First-principles data

gas-phase reaction W(nPr)Cl5 → WCl5 + nPr | a collision-limit estimate on r2SCAN-D4//PBE0-D3(BJ) (remark: not checked against measurements; spin-orbit coupling is treated only roughly) | common logarithm of an upper bound on the high-pressure-limit rate constant in s⁻¹ at 200 °C 10.5 | common logarithm of an upper bound on the high-pressure-limit rate constant in s⁻¹ at 300 °C 12.1
shorted metal-ferroelectric-metal structure of Pca2_1 Hf0.5Zr0.5O2(001) with W(110) as top and bottom electrodes, 8 cation planes thick, ordered alloy, bcc W strained to fit the film, abrupt single-domain model, polarization counted from cubic fluorite, with 1/2 O removed and 1/2 F added for each outermost cation at its top interface, polarized toward the top interface | TASK on r2SCAN+rVV10 geometries (remark: not checked against measurements) | Δ(E_CBM − EF) at the top interface relative to the stoichiometric termination -0.13 eV
an interstitial O2 molecule in amorphous Ga-Zn oxide (Ga:Zn = 1:5), charge -1, as a superoxide ion, with O bonded to Zn at 2.02 Å, Zn at 2.49 Å, and O bonded to Zn at 2.03 Å | DFT (r2SCAN) (remark: a learned potential made the glass) | d(O–O) 1.338 Å | largest harmonic vibrational wavenumber with only the defect atoms free to move 1161 cm^-1 | average Bader charge of those O atoms -0.40 e
Re2C (P6_3/mmc, hexagonal), r2SCAN lattice parameters and atomic positions | hybrid DFT (HSE06) | product of bulk resistivity and electron mean free path for current along a, with constant mean free path 16.4 ×10⁻¹⁶ Ω m² | resistivity–mean free path product for transport along c, constant-λ approximation 6.84 ×10⁻¹⁶ Ω m² | resistivity scaling figure of merit ρλ (constant-λ approximation, from orientation-averaged σ) 11.2 ×10⁻¹⁶ Ω m²
Ru2Si (Pnma, orthorhombic), isolated 0.99 nm thick (001) slab, atomic layers: 16, termination: Si on Ru (both faces), unrelaxed first interlayer spacing: 0.24 Å, temperature: 300 K, current direction: [010] | RPBE on rescaled r2SCAN geometries (remark: not checked against measurements) | width-normalised ballistic conductance for a chemical potential shift of -0.2 eV 9.56 G₀/nm | width-normalised ballistic conductance for a chemical potential shift of -0.1 eV 9.92 G₀/nm | width-normalised ballistic conductance for a chemical potential shift of +0.1 eV 8.37 G₀/nm | width-normalised ballistic conductance for a chemical potential shift of +0.2 eV 9.32 G₀/nm
tetragonal (P42/nmc) Hf0.5Zr0.5O2 doped with 6.25 at.% Ge (cation basis), epitaxially strained to the (111) plane of the polar phase at -3% biaxial strain, in its own lowest-energy orientation, single Hf15Zr15Ge2O64 SQS | DFT-LDA (remark: not checked against measurements; the tetragonal cell is distorted, and is tetragonal only on average) | shortest pseudocubic lattice parameter 4.993 Å | intermediate pseudocubic lattice constant 5.002 Å | longest edge of the pseudocubic cell 5.166 Å
hydroxylated m-ZrO2(-111) surface (4.5 bridging OH/nm²), reaction O-H* + Ru(dmbd)(CO)3 → O-Ru(CO)3(dmbd·H)* (Ru(dmbd)(CO)3 = tricarbonyl(2,3-dimethylbutadiene)ruthenium), simulation cell cross-section 1.33 nm² | r2SCAN+rVV10 | dTS(H–C) of the bond formed in the reaction 1.30 Å | dTS(Ru–O) of the bond formed in the reaction 2.09 Å | dTS(O–H) of the bond cleaved in the reaction 1.36 Å | lower limit of the transition-state imaginary frequency 1077 cm^-1
Ni substituting for Al at the Σ3 (111)[1-10] symmetric tilt grain boundary in CsCl-type RhAl, substituting on the most compressed Al site, one solute atom per 0.61 nm² | DFT (r2SCAN) (remark: not checked against measurements) | energy of the segregated solute minus that of the solute on a substitutional site in bulk RhAl 0.10 eV
coincidence interface of Cu(111) with O-terminated α-Al2O3(0001), 13:4 coincidence cell, rotation angle 13.9°, Al2O3 strained by -4.2% and -4.2% | DFT (r2SCAN) (remark: not checked against measurements; an idealized interface; the partner is strained, as a thick film wouldn't be; the bare oxygen-rich face may have a lower form) | cleavage work within the copper, leaving the interfacial copper layer attached 3.16 J m⁻²
polar orthorhombic (Pca21) HfO2, under no external stress | r2SCAN+rVV10 | a 5.231 Å | lattice constant b 5.019 Å | c lattice parameter 5.043 Å
amorphous SiO2 with 4.1 OH per nm², reaction O-H* + Si(OH)(OtBu)3 → O-Si(OtBu)3* + H2O (Si(OH)(OtBu)3 = tris(tert-butoxy)(hydroxy)silane), 1.45 nm² cell | r2SCAN+rVV10 (remark: not checked against measurements; one patch of a glass that a learned potential made; the slab has a lower form) | reaction energy from the separated reactants to the adsorbed products -1.22 eV | overall energy change of reaction from isolated reactants to isolated products -1.06 eV | energy cost of desorbing the volatile by-product 0.15 eV
gaseous InCl2(NH3)⁻, singlet, anion of: amminedichloroindium | ωB97X-D3(BJ) | central atom–ligand distance d(In–Cl) 2.616 Å | distance between the indium and nitrogen atoms 2.725 Å | Cl–In–Cl angle 97 deg | Cl–In–N valence angle 75 deg
wurtzite AlN (P63mc), Li on Al's site next to Ti on Al's site, in its lowest form at each charge | DD-r2SCAN (remark: not checked against measurements) | relaxation volume of the defect with charge -1, electron chemical potential at the VBM 5.2 Å^3 | charge-state -1 relaxation volume, Fermi level pinned to the conduction band edge -1.8 Å^3 | formation energy shift per percent of tensile biaxial (001) strain, q = -1, at EF = EV -289 meV/% | strain sensitivity of the defect formation energy under [100] uniaxial tensile stress, signed minimum over orientations (q = -1, Fermi level at VBM) -115 meV/% | max ∂E_form/∂ε for [100] uniaxial stress, tension positive, maximum taken over orientations, charge state q = -1, εF = VBM -97 meV/%
amorphous In-Zn oxide (In:Zn = 5:1), In atom (neighbours O at 2.12, 2.15, 2.16, 2.20, 2.25 and 2.49 Å; nearest metal Zn at 3.04 Å; 5.0 Å from the defect) at an O vacancy (charge +1; the missing O was bonded to 3 In; nearest metals In at 2.1 Å, In at 2.5 Å, In at 2.6 Å, In at 3.1 Å and In at 3.3 Å) | LAK on r2SCAN geometries (remark: not checked against measurements; a learned potential made the glass; it may ionize in a larger cell; the isotropic part lacks core polarization; this form is never the stable one in HSE06) | isotropic hyperfine parameter a for In-115 91.0 MHz | A_min(¹¹⁵In) (hyperfine principal value of smallest magnitude) 90.0 MHz | principal ¹¹⁵In hyperfine coupling constant of intermediate magnitude 90.0 MHz | ¹¹⁵In hyperfine coupling tensor principal component (largest in magnitude) 93.0 MHz
LaAu (Pnma), r2SCAN structure, axes b < c < a | r2SCAN + Boltzmann transport with a constant relaxation time (remark: this method missed its lab check on Hall coefficients for a constant mean free path; a component's sign depends on the scattering that is assumed) | 295 K ordinary Hall coeff. (low field, B along a, − for electrons, + for holes) 7.11 ×10⁻¹⁰ m³/C | ordinary RH at 295 K (H ∥ b, low-field limit, negative if electron-like) -2.30 ×10⁻¹⁰ m³/C | initial slope dρ_H/dB of the ordinary Hall resistivity at 295 K for B ∥ c (negative if electron-like) -7.89 ×10⁻¹⁰ m³/C | orientationally averaged weak-field ordinary Hall coefficient at 295 K -1.02 ×10⁻¹⁰ m³/C
H atom transfer from adsorbed CH2OH to the Si-terminated NiSi2(111) surface, leaving CHOH* | harmonic transition-state theory on optB88-vdW//rev-vdW-DF2 (remark: the same calculation in rev-vdW-DF2 missed its lab check on barriers) | log10 of the forward rate constant in s⁻¹ at 200 °C -1.4 | log10 of the forward rate constant in s⁻¹ at 300 °C 1.1 | log10 of the forward rate constant in s⁻¹ at 400 °C 2.8 | log10 kb (s⁻¹ per site, unit coverages) at 300 °C 7.8
reaction Mo(NH2)Cp2* → MoCp2* + NH2* on Mo/N-terminated β-Mo2N(001) | harmonic transition-state theory on rev-vdW-DF2 (remark: this method missed its lab check on barriers) | log10 of the forward rate constant in s⁻¹ at 200 °C 8.3 | log10 of the forward rate constant in s⁻¹ at 300 °C 9.2 | log10 of the forward rate constant in s⁻¹ at 400 °C 9.8 | log10 kb (s⁻¹ per site, unit coverages) at 300 °C 6.6
initially bare rutile TiO2(110) surface at HBr coverage of 1.7 nm⁻², 1.15 nm^2 surface supercell | r2SCAN+rVV10 (remark: sensitive to the slab's thickness) | mean Bader charge before modification of surface Ti bonded to 1 Br of the added atoms 2.33 e | mean net atomic charge (Bader) after modification, surface Ti with 1 added Br neighbors 2.30 e | mean d(Ti–O) of intact back bonds, pre-modification, surface Ti receiving 1 added Br 1.911 Å | mean bond distance from surface Ti carrying 1 added Br to its back-bonded O neighbours, intact bonds, after modification 1.989 Å
AlHI2 adsorbed on Al/Ni-terminated NiAl(110) | optB88-vdW//rev-vdW-DF2 (remark: the same calculation in rev-vdW-DF2 missed its lab check on binding energies) | harmonic ΔG_ads at 200 °C, 10 Pa -0.76 eV | harmonic ΔG_ads at 300 °C, 10 Pa -0.49 eV | harmonic ΔG_ads at 400 °C, 10 Pa -0.23 eV
reaction [Ru(H2O)6]³⁺ + C3H6NO2⁻ ⇌ [Ru(C3H6NO2)(H2O)4]²⁺ + 2 H2O in aqueous solution, ligand, in any protonation state: L-alaninate | r2SCAN-D4/SMD//B3LYP-D4 with 12 explicit outer waters (remark: the same calculation in ωB97M-V/SMD missed its lab check; the method's mean absolute error on like measurements is 1.9 log units) | log K for binding at 25 °C 16.2
gas-phase reaction Te(NiPr2)2 → Te(NHiPr)(NiPr2) + propene | ωB97M(2)//PBE0-D3(BJ) (remark: not checked against measurements) | ΔH‡_298K for a single step 265.0 kJ/mol
Sn(SiCl3)Cl2 + Cl⁻ channel of DEA to gaseous Sn(SiCl3)Cl3 | r2SCAN-D4//ωB97X-D3(BJ) (remark: not checked against measurements) | thermochemical threshold Eth(0 K) -0.02 eV
anion fragmentation (MoCl5(OH)⁻ → MoCl5 + OH⁻, gas phase) | ωB97M-V//ωB97X-D3(BJ) (remark: not checked against measurements; far from the other functionals) | ΔE of dissociation at 0 K 4.92 eV
the aqueous cleavage of the Al-O bond of Al(OH)2(H2O)-OSi(OH)3 (a cluster model of a silicate of Al) by acid hydrolysis with H3O⁺, 3 further explicit waters, etchant at 1 mol/L, hydrolysis | PBE0-D3(BJ)/SMD//B3LYP-D4 (remark: this method missed its lab check; includes the metal's uptake of water; the metal may hold too few waters; forms with a further bridge, which can be much lower, were left out) | G_rel of the reactant complex (RC) at 25 °C, with the infinitely separated reactants set to zero -16.4 kJ/mol | Gibbs energy of activation Δ‡G from separated reactants (aluminum–oxygen bond cleavage, T = 25 °C) 19.7 kJ/mol | relative Gibbs energy of the post-reaction complex (25 °C, separated reactants as zero) -1.6 kJ/mol